Computed values

Crystal, Space group, Case, Functional, Result
InTiRh2, I4/mmm, (100) facet, r2SCAN, surface energy γ 2.0 J/m²
TiZrN2, Fd-3m, -, r2SCAN, calculated band-gap energy 0.0 eV
AuPd3Mo4, P4mm, -, PBEsol, volume 15 Å3/atom
Ti2MnLaO6, P4_2/nmc, (201) facet, r2SCAN, surface energy γ 1.3 J/m²